DFT results

- low-density amorphous structure of InGaZnO<sub>4</sub> at 4.75 grams per cubic centimetre, O atom (bonded to 2 In, 1 Ga and 1 Zn at 1.92 to 2.16 Å), quenched structure 5, no defects: LAK on r2SCAN geometries (remark: such values missed their lab check; a learned potential made the glass) quadrupole coupling C_Q of ¹⁷O -1.75 MHz